CsSc(SeO₄)₂ (space group P3̄) by r2SCAN+rVV10 => shear modulus 18 GPa, Young's modulus 43 GPa